DFT results

At the PBEsol level, YSc2GaN4 in Cm shows a CBM effective mass of 0.30 m_e.
At the r2SCAN+D3(BJ) level, C7H9NO2S in P1 (remark: doubtful) shows a CBM effective mass of 2.52 m_e.
According to PBEsol+D3(BJ), Al4GaNP4 in Imm2 (+2% uniaxial strain along [001], other dimensions held) has a CBM effective mass of 0.18 m_e.
At the vdW-DF3-opt1 level, ZnO in P3m1 (+2.4% uniaxial strain parallel to [11-20]) shows a CBM effective mass of 0.12 m_e. As measured, unstrained ZnO (wurtzite, P63mc) has an electron mass of 0.28 m_e (isotropic).